Computed values

[r²SCAN+D3(BJ)] C12H8AgN5O3 (C2), at a pressure of 1 GPa (remark: without LO-TO splitting): ω_max(Γ) = 3238 cm⁻¹
[PBEsol] FeRhPd2 (P4/mmm) (remark: without LO-TO splitting): ω_max(Γ) = 233 cm⁻¹
[PET-OMAD-S (machine-learned potential)] ordered Hf0.5Zr0.5GeAs (P4mm) (remark: without LO-TO splitting): ω_max(Γ) = 228 cm⁻¹
[PET-MAD-S 1.6+D3(BJ) (machine-learned potential)] KTaN2 (Fd-3m) (remark: without LO-TO splitting): ω_max(Γ) = 1114 cm⁻¹